DFT results

molybdenum(III) oxide [R-3c, No. 167], temperature: 300 | Boltzmann equation in PET-OMat, on a structure that the potential relaxed and DFT didn't | Tr(κL)/3 at 300 K (BTE, ML interatomic potential) 34.13 W/mK | highest principal lattice thermal conductivity at 300 K from the Peierls–Boltzmann equation with a machine-learned force field 34.41 W/mK | Boltzmann-transport lattice thermal conductivity κl along the poorest-conducting direction at 300 K from a machine-learned force field 34.00 W/mK | max/min LTC anisotropy at 300 K (MLIP-BTE) 1.01 | isotropic average of κl at 300 K in the absence of isotopic disorder (MLFF-based Boltzmann transport calculation) 36.09 W/mK | mode-averaged relative phonon linewidth ⟨Γ/ω⟩ (MLFF + BTE, 300 K) 0.75 %
monoclinic tungsten dioxide [P2_1/c, No. 14] | Boltzmann equation in r²SCAN | fraction of the phonon thermal conductivity carried by interband tunneling at 300 K (r2SCAN BTE) 0.30 % | mean fractional phonon linewidth at T = 300 K from r²SCAN Boltzmann transport calculations 0.52 %
Pt3Si2 [P2_1/m, No. 11] | r²SCAN | average volume per atom 15.0 A^3/atom
Ag2SiTe3 [Cc, No. 9], temperature: 600, bands: hse06, carriers: holes, doping: 19 | r²SCAN's bands fitted to HSE06's (with spin-orbit coupling) | electronic band gap used (HSE06 hybrid functional, spin-orbit effects included) 0.83 eV
Tc3N2 [R-3m, No. 166] | r²SCAN | total magnetic moment per atom 0.00 μB/atom
Zr4Hf8MgLi3N16 [P4/mmm, No. 123] | r²SCAN | lowest plasma energy Ep over electric-field directions 2.86 eV | second-highest principal plasma energy divided by the highest 1 | solar absorptance of a flat surface 46 % | visible light transmission (VLT) at 10 nm film thickness 80 % | −Re(ε)/Im(ε) at a wavelength of 633 nm 0.00 | reflectance (633 nm) 42 %
Bi3In4Tl [I4/mcm, No. 140] | r²SCAN+rVV10 | average volume per atom 28.8 A^3/atom
ordered Ga0.5Al0.5Sb [P-4m2, No. 115] | HSEsol (remark: without LO-TO splitting) | highest phonon wavenumber at q = 0 (without LO–TO splitting) 339 cm-1
ordered Mg0.75Cd0.25Sb2 [P1, No. 1] | r²SCAN+rVV10 | total magnetic moment per atom 0.00 μB/atom
CuYAsO [P4/nmm, No. 129] | r²SCAN | enthalpy of formation -1.90 eV per atom
InAu3O6 [C2/m, No. 12], temperature: 900, bands: hse06, carriers: electrons, doping: 19 | AMSET without the carriers' screening of phonons (r²SCAN's bands fitted to HSE06's, with spin-orbit coupling) | μn at 900 K from AMSET 3 cm²/(V s) | electron drift mobility along the second-best axis at T = 900 K from AMSET 4 cm²/(V s) | polar optical phonon (POP) fraction of intrinsic electron scattering at 900 K 85 % | polar optical phonon scattering rate of electrons in the pure crystal at 900 K 402.9 per ps | electron mobility at n = 10¹⁹ cm⁻³ and 900 K (AMSET) 3 cm²/(V s) | σ (AMSET, ne = 10¹⁹ cm⁻³, T = 900 K) 5 S/cm
In2Sr2Ba3Se6 [R-3m, No. 166] | HSE | calculated direct gap Eg^dir 1.89 eV